According to r²SCAN, tetragonal Pt<sub>4</sub>RuTaSi [P4/mmm] (wavelength: 633, thickness: 10) has a planar-surface α<sub>s</sub> of 42 %, a visible light transmittance of a film 10 nm thick of 13 %, a photon-energy span of the hyperbolic band of 0.00 eV and a reflectance difference between polarizations at 633 nm of 17 points. At the r²SCAN level, trigonal Zn<sub>17</sub>Pb<sub>3</sub>S<sub>17</sub> [P3m1] shows a planar-surface α<sub>s</sub> of 73 %, a visible light transmittance of a film 200 nm thick of 2 %, an intermediate-to-maximum principal plasma frequency ratio of 1, a reflectance (555 nm) of 20 %, a plasmonic FOM (−Re ε/Im ε) at 555 nm of 0.00 and a reflectance difference between polarizations at 555 nm of 7 points. At the r²SCAN level, tetragonal ordered AuGa<sub>0.5</sub>Al<sub>1.5</sub> [I-42d] shows a planar-surface α<sub>s</sub> of 30 %, a plasmonic FOM (−Re ε/Im ε) at 633 nm of 1.01, a reflectance (633 nm) of 59 %, a visible light transmittance of a film 10 nm thick of 56 %, a reflectance difference between polarizations at 633 nm of 2 points and an intermediate-to-maximum principal plasma frequency ratio of 0.96. According to r²SCAN, HgCd2 [I4/mmm] has a planar-surface α<sub>s</sub> of 19 %, a plasmonic FOM (−Re ε/Im ε) at 633 nm of 1.12, a reflectance (633 nm) of 76 %, a visible light transmittance of a film 10 nm thick of 15 %, a reflectance difference between polarizations at 633 nm of 14 points and an intermediate-to-maximum principal plasma frequency ratio of 1. At the r²SCAN level, tetragonal HgMg<sub>2</sub> [I4<sub>1</sub>/amd] shows a planar-surface α<sub>s</sub> of 16 %, a plasmonic FOM (−Re ε/Im ε) at 300 nm of 3.00, a reflectance (300 nm) of 81 % and a visible light transmittance of a film 10 nm thick of 19 %. At the r2SCAN+rVV10 level, rhombohedral Ga<sub>4</sub>NiYGe<sub>2</sub> [R-3m] shows a planar-surface α<sub>s</sub> of 45 %, a plasmonic FOM (−Re ε/Im ε) at 633 nm of 0.00 and a reflectance (633 nm) of 56 %. At the r²SCAN level, B2 AuCd [Pm-3m] shows a planar-surface α<sub>s</sub> of 16 %, a plasmonic FOM (−Re ε/Im ε) at 555 nm of 1.03, a reflectance (555 nm) of 76 %, a visible light transmittance of a film 10 nm thick of 20 % and a reflectance difference between polarizations at 555 nm of 0 points. According to r²SCAN, orthorhombic AlGaSr [Pnma] has a planar-surface α<sub>s</sub> of 43 %, a plasmonic FOM (−Re ε/Im ε) at 300 nm of 1.16, a reflectance (300 nm) of 67 % and a visible light transmittance of a film 10 nm thick of 13 %. According to r²SCAN, Li6Cu8Zn15 [R-3m] has a planar-surface α<sub>s</sub> of 19 %, a plasmonic FOM (−Re ε/Im ε) at 633 nm of 2.58, a reflectance (633 nm) of 84 %, a visible light transmittance of a film 10 nm thick of 45 %, a reflectance difference between polarizations at 633 nm of 3 points and an intermediate-to-maximum principal plasma frequency ratio of 1. According to r²SCAN, tetragonal GaZn<sub>4</sub>Ca<sub>5</sub> [P4/mmm] has a planar-surface α<sub>s</sub> of 30 %, a plasmonic FOM (−Re ε/Im ε) at 800 nm of 1.62, a reflectance (800 nm) of 76 %, a visible light transmittance of a film 10 nm thick of 37 %, a reflectance difference between polarizations at 800 nm of 7 points and an intermediate-to-maximum principal plasma frequency ratio of 1. At the r²SCAN level, Sc2PbC [P63/mmc] shows a planar-surface α<sub>s</sub> of 48 %, a plasmonic FOM (−Re ε/Im ε) at 800 nm of 0.00, a reflectance (800 nm) of 54 %, a visible light transmittance of a film 10 nm thick of 31 %, a reflectance difference between polarizations at 800 nm of 19 points and an intermediate-to-maximum principal plasma frequency ratio of 1. At the r²SCAN level, tetragonal Ga<sub>3</sub>MgLi<sub>2</sub> [I4<sub>1</sub>/amd] shows a planar-surface α<sub>s</sub> of 28 %, a plasmonic FOM (−Re ε/Im ε) at 300 nm of 1.78, a reflectance (300 nm) of 77 %, a visible light transmittance of a film 10 nm thick of 14 % and a reflectance difference between polarizations at 300 nm of 11 points. According to r²SCAN, cubic AlPdLiSi [F-43m] has a planar-surface α<sub>s</sub> of 48 %, a plasmonic FOM (−Re ε/Im ε) at 633 nm of 0.00, a reflectance (633 nm) of 47 %, a visible light transmittance of a film 10 nm thick of 19 %, a reflectance difference between polarizations at 633 nm of 0 points and a mean imaginary relative permittivity ε″ due to interband transitions in the 800–2500 nm range of 16.6. According to r2SCAN+rVV10, SrInSn2 [I4/mcm] has a planar-surface α<sub>s</sub> of 32 %, a plasmonic FOM (−Re ε/Im ε) at 532 nm of 0.61, a reflectance (532 nm) of 68 %, a visible light transmittance of a film 10 nm thick of 17 %, a reflectance difference between polarizations at 532 nm of 5 points and an intermediate-to-maximum principal plasma frequency ratio of 1. According to r²SCAN, AlB2-type uranium disilicide has a planar-surface α<sub>s</sub> of 40 %, a plasmonic FOM (−Re ε/Im ε) at 633 nm of 0.11, a reflectance (633 nm) of 57 %, a reflectance difference between polarizations at 633 nm of 12 points and an intermediate-to-maximum principal plasma frequency ratio of 0.53. According to r²SCAN, tetragonal Pt<sub>2</sub>TiLi [I4/mmm] has a planar-surface α<sub>s</sub> of 38 %, a plasmonic FOM (−Re ε/Im ε) at 350 nm of 0.15, a reflectance (350 nm) of 53 %, a visible light transmittance of a film 10 nm thick of 21 %, a reflectance difference between polarizations at 350 nm of 3 points and an intermediate-to-maximum principal plasma frequency ratio of 0.33.